DFT results

Crystal	Symmetry	System	Theory	Remark	Result	expt.
stannous fluoride (SnF2)	#92	Ga atom occupying a Sn lattice site, 1-in-8 replacement	DFT (PBE)	-	lattice parameter a 5.220 angstrom; lattice parameter c 8.402 angstrom; average distance from the impurity site to the 4 nearest atoms 2.013 angstrom; atomic volume change ΔΩ/Ω_0 -1.727 %	-
Hf2Se3Te	#156	neutral Se-on-Te antisite, 24-site supercell	MS2	-	DOS within ~0.4 eV of E_F 0.139 states/eV per atom	-
PdNi5	-	slab model of the (100) surface, thickness ≈ 8 Å, indexed as {110} in the underlying cubic cell, Co substituted for the outermost Ni	DFT (PBE)	-	magnetic moment 1.02 Bohr magnetons per atom	-
WC-type niobium nitride	-	C atom occupying a N lattice site, 1-in-18 replacement	DFT (PBE)	doubtful	DOS within ~0.4 eV of E_F 0.186 states/eV per atom	-
SnGeO4	#164	neutral Sn-site vacancy, pure-element reservoirs, 24-atom supercell	SevenNet-0 (machine-learned potential)	doubtful: it includes the strain energy of another functional's geometry	formation energy 10.01 eV	-
PdNiSi2	#11	-	DFT (PBEsol)	-	enthalpy of formation -0.59 eV per atom	-
La5Sb3	#193	Y atom occupying a La lattice site (8-fold site), 1-in-20 replacement	r2SCAN meta-GGA	-	lattice parameter a 9.550 angstrom; lattice parameter c 6.668 angstrom; average distance from the impurity site to the 8 nearest atoms 3.344 angstrom; atomic volume change ΔΩ/Ω_0 -0.839 %	-
WHf2ReSe8	Pmm2	-	r2SCAN+rVV10	doubtful: it includes the strain energy of another functional's geometry	enthalpy of formation -0.85 eV per atom	-
Zr3NbW2N6	Cm	-	LAK	-	DOS within ~0.4 eV of E_F 0.267 states/eV per atom	-
CdHgTe2	#156	neutral Hg-on-Cd antisite, 36-site supercell	r2SCAN+D4	-	calculated HOMO-LUMO gap 0.123 eV	-
6H-ZnS	P63mc	(10-10) surface, 7.6 Å film	PBE+D4	-	conduction band minimum below the vacuum level 4.05 eV	ZnS (cubic, F-43m): electron affinity 3.9 eV (298 K)
CoNi3Si8	#65	neutral Ni-site vacancy (site 1 of 2), 24-site supercell	DFT (PBE)	-	DOS within ~0.4 eV of E_F 0.271 states/eV per atom	-